Computed values

crystal & symmetry & case & method & remark & result \\
\hline
Rb$_{2}$NaErF$_{6}$ & Fm$\bar{3}$m, No. 225 & Lu-on-Er substitution, 1 out of 4 & PBEsol+SOC & doubtful & cell spin magnetic moment 8.607 μ_B; maximum local spin moment 2.782 μ_B; maximum on-site orbital magnetic moment (absolute value) 4.405 μ_B \\
MnPd$_{3}$Ga$_{2}$ & P4/mmm, No. 123 & - & PET-OMat-S (machine-learned potential) & - & Voigt–Reuss–Hill shear modulus 23.17 GPa; Young's modulus (Voigt–Reuss–Hill average) 65.72 GPa; C$_{11}$ 142.2 GPa; C$_{12}$ 137.1 GPa; C$_{13}$ 116.4 GPa; C$_{33}$ 178.2 GPa \\
TaVO$_{5}$ & Pmc2$_{1}$, No. 26 & neutral vacancy on the Ta sublattice, 28-site supercell & r²SCAN & - & computed HOMO-LUMO gap 0.352 eV \\
Ca$_{5}$Ag$_{4}$Zn & P4/mmm, No. 123 & - & GGA-PBEsol & - & atomic volume 24.0 A^3/atom \\
MoCo$_{3}$Ge$_{4}$ & R3, No. 146 & - & PBEsol+DMFT & - & largest long-lived d-shell local moment in the paramagnetic state 0.285 μ_B; max. d-shell μ$_{inst}$ 1.726 μ_B; quasi-particle mass in units of the bare band mass 1.458 \\
Sn$_{3}$GeSi$_{12}$ & Cm, No. 8 & In-on-Sn substitution (next to 3 Si and 1 Sn), 1 out of 9 & r2SCAN+SOC & doubtful: it includes the strain energy of another functional's geometry & energy of substitution 0.14 eV \\
Ag5Cu4 & P-3m1 & (10-10) surface, 9.6 Å film & EAM (force field) & - & E$_{surf}$ 0.94 J m-2 \\
Zn3Mo2O9 & P21/m & Pb substituting for Mo (site 2 of 2), 1 in 4 & r2SCAN+rVV10 & doubtful: it includes the strain energy of another functional's geometry & energy of substitution 9.26 eV \\
Y$_{5}$Rh$_{2}$Pt & Fmmm, No. 69 & neutral vacancy on the Rh sublattice, 32-site supercell, all Δμ = 0 relative to the elemental phases & rev-vdW-DF2 & doubtful: it includes the strain energy of another functional's geometry & defect formation enthalpy ΔH$_{f}$ 2.48 eV \\
Sc$_{4}$ZrN$_{5}$ (010) surface & Immm, No. 71 & d$_{slab}$ = 4.5 Å & r²SCAN & - & average nearest-neighbor distance 2.134 Å; film thickness measured between the outermost atomic centers 2.169 Å; shortest interatomic distance d$_{min}$ 2.065 Å \\
CsCaI$_{3}$ & Cmcm, No. 63 & Te-on-I substitution (5-fold site), 1 out of 18 & MACE-MPA-0 (machine-learned potential) & - & energy of substitution 1.54 eV \\
TiNiAs & Pnma & (100) surface, 12.3 Å film & MS1 & doubtful: it includes the strain energy of another functional's geometry & E$_{surf}$ 1.94 J m-2 \\